Crystal	Method	Remark	Result
amorphous HfO2–Al2O3–TiO2 (86.6 mol% HfO2, 7 mol% Al2O3, 6.4 mol% TiO2)	r²SCAN with HSE06's shift	a learned potential made the glass	calculated Tauc band gap 4.52 eV; refractive index n at λ = 633 nm 2.076
amorphous (SiO2)0.701(B2O3)0.227(Li2O)0.071	r²SCAN+rVV10	a learned potential made the glass	mass density 2.139 g/cm3; modulus of elasticity in tension 50.4 GPa; mean cationic coordination number ⟨CN⟩ 3.66; avg. bond length 1.596 Å; formation energy per atom -2.78 eV/atom
amorphous (Al2O3)0.242(SnO2)0.398(ZnO)0.36	r²SCAN with HSE06's shift	a learned potential made the glass	refractive index n at λ = 633 nm 1.889
amorphous (HfO2)0.532(ZrO2)0.404(Ta2O5)0.064	r²SCAN with HSE06's shift	a learned potential made the glass	calculated Tauc band gap 5.09 eV; refractive index n at λ = 633 nm 2.150
amorphous (HfO2)0.851(Sc2O3)0.149	r²SCAN with HSE06's shift	a learned potential made the glass	calculated Tauc band gap 5.48 eV; refractive index n at λ = 633 nm 2.087
W34Ti27Zr24Si15 glass (at.%)	r2SCAN	a learned potential made the glass	mass density 9.527 g/cm3; mean coordination number ⟨r⟩ 12.3; avg. bond length 2.938 Å; formation energy per atom -0.0499 eV/atom
amorphous As44Se56 (at.%)	r²SCAN with HSE06's shift	a learned potential made the glass	refractive index n at λ = 1550 nm 2.856
amorphous In15Ge23Te62 (at.%)	r2SCAN	a learned potential made the glass	static relative permittivity 25.9